DFT results

Compound; Space group; Theory; Remark; Total magnetic moment per atom [μB per atom]
Eu2ZnGe2OS6; P-42_1m; rVV10; in its own antiferromagnetic order; 0.00
berthierite (FeSb2S4); -; r²SCAN+D3; "D3 may have made this false; in its own antiferromagnetic order"; 0.00
Cr5Ge3; I4/mcm; optB88-vdW; in its own antiferromagnetic order; 0.00
zinc chromite (ZnCr2O4); Fd-3m; SCAN; in its own antiferromagnetic order; 0.00